Computed values

DD-PBE0 on HSE06 geometries run on monoclinic HfO2 [P21/c], N on O's site next to Ta on Hf's site, charge -1, spin 1/2, on the O site with 4 Hf at a mean 2.20 Å, about C1 symmetry, nucleus: Hf with 7 O at 2.05 to 2.24 Å, 3.44 Å from the atom with the most spin (remark: hardly checked against measurements for such a metal; the isotropic part lacks core polarization) finished: isotropic component of the ¹⁷⁷Hf hyperfine tensor = 19.7 MHz, axial part (A∥ − A_iso)/2 of the ¹⁷⁷Hf hyperfine tensor = -0.40 MHz